Computed values

| Compound | Space group | Case | Method | Remark | Result | expt. |
|---|---|---|---|---|---|---|
| ramsdellite MnO2 | Pnma | (001) surface, 6.9 Å film | DFT (PBE) | not the ground state | electron affinity 6.08 eV | MnO2 (β, P42/mnm): electron affinity = 5.29 eV (pyrolytic, n-type, high vacuum after heat treatment) |
| As₂Ga₃P | Imm2, orthorhombic | (100) slab, 3.9 Å film | HSE06@PBE | - | computed smallest direct gap 2.488 eV | - |
| GaInPSb | R3m, rhombohedral | (112̄0) slab, 8.4 Å film | DFT (PBEsol) | - | mean distance to the nearest neighbour 2.498 Å; distance between the film's outermost nuclei 7.657 Å; shortest distance between two atoms 2.367 Å | - |
| Mo₃N₄Ta | - | (101̄0)-oriented film, about 7 Å thick, with C for the outermost N | r2SCAN+D3(BJ)+SOC | - | computed band gap 0.00 eV | - |
| CuPt-ordered AsIn₂P | - | (112̄0) slab, 6.4 Å film | DFT (PBE) | - | mean distance to the nearest neighbour 2.586 Å; distance between the film's outermost nuclei 4.894 Å; shortest distance between two atoms 2.539 Å | - |
| Si₄TiZr | Pmmn, orthorhombic | - | PET-OMat-S (machine-learned potential) | - | formation energy -0.59 eV per atom | - |
| MoW | Imma, orthorhombic | (010) slab, 6.7 Å film | DFT (PBE) | - | density of states within about 0.2 eV of the Fermi level 0.934 states/eV per atom | - |
| Cd4SSeTe2 | R3m | (11-20) surface, 4.4 Å film | DFT (r2SCAN) | - | surface energy 0.24 J/m² | - |
| AsIn₂Sb | P4̄m2, tetragonal | neutral As vacancy, 32-atom cell | PBE+D3 | - | computed gap between filled and empty levels 0.000 eV | - |
| Mg₂Se₃TeZn₂ | R3m, rhombohedral | - | DFT (PBEsol) | - | elastic constant C33 92.59 GPa; elastic constant C44 14.91 GPa; highest zone-centre vibration of the computed cell 332.5 cm⁻¹; Poisson's ratio (Hill average) 0.334; longitudinal speed of sound in a polycrystal 4.139 km/s; transverse speed of sound in a polycrystal 2.067 km/s | - |
| AlGaSb₂ | Cm, monoclinic | - | DFT (PBE) | - | formation energy 0.05 eV per atom | - |
| aluminium nitride | - | 2D form | DFT (PBE) | - | mean distance to the nearest neighbour 1.810 Å; height between the outermost atoms 0.000 Å; mean distance from Al to its 3 nearest neighbours 1.810 Å | - |
| BiSbSeTe₂ | P2/m, monoclinic | 2D form, 1 layer | PBEsol+D3(BJ) | - | electron affinity 4.45 eV | - |
| C₃Ta₂Ti | P3̄m1, trigonal | B-for-C substitution (next to 3 Ta and 3 Ti), 1 in 12 | MACE-MPA-0 (machine-learned potential) | - | substitution energy 0.49 eV | - |
| zinc germanium dinitride | P2₁/c, monoclinic | (010) slab, 6.4 Å film | DFT (r2SCAN) | - | ionization potential 6.01 eV | - |
| LiAg3 | P63/mmc | under +3% of biaxial strain in the (0001) plane | DFT (PBEsol) | doubtful | density of states within about 0.4 eV of the Fermi level 0.257 states/eV per atom | - |